DFT results

amorphous InGaZnO4 (a-InGaZnO4), Ga atom (bonded to 4 O at 1.83 to 1.87 Å), defect-free, melt-quenched sample 1 | r2SCAN (remark: such values missed their lab check; a learned potential made the glass) | ⁷¹Ga C_Q: -7.4 MHz | asymmetry parameter of the nuclear quadrupole interaction: 0.74